Simulation summary

the gas-phase dissociative ionization e⁻ + MoF5(NCO) → MoF4(NCO) + F⁺ + 2 e⁻ by r²SCAN-D4//ωB97X-D3(BJ) (remark: not checked against measurements) => thermodynamic threshold energy at 0 K 21.59 eV
gas-phase dissociative electron attachment e⁻ + RhCp(CO) → Rh(CO)⁻ + Cp by CCSD(T)//ωB97X-D3(BJ) (remark: not checked against measurements; some of this molecule's thresholds have a large triples correction; a ground state's spin is unsure) => thermodynamic threshold energy at 0 K 1.76 eV